Compound; Case; Functional; Remark; Lower limit of log10 of the uptake rate on H-terminated Si over that on SiO2 (150 °C); Lower limit of log10 of the uptake rate on H-terminated Si over that on SiO2 (250 °C); Upper limit of log10 of the uptake rate on H-terminated Si over that on SiO2 (150 °C); Upper limit of log10 of the uptake rate on H-terminated Si over that on SiO2 (250 °C)
Si(100)-(2×1), with one H on each dimer atom versus amorphous SiO2 with 4.1 OH per nm²; "initial uptake of HfCl4 after the inhibitor (dimethylamino)trimethylsilane (100 Pa; a full layer wherever it stays), precursor at 10 Pa"; transition-state theory on optB88-vdW//r2SCAN+rVV10 (no better than guessing on published processes); "r2SCAN+rVV10 missed its lab check on sticking probabilities; first steps on ideal surfaces, not a film's selectivity; one patch of a glass that a learned potential made; the limits are for a further step that takes 1 s or no time; the slab has a lower form; this approach missed its lab check on selectivity; uptake on SiO2 may be too high"; -6.3; -4.9; 0.4; 0.4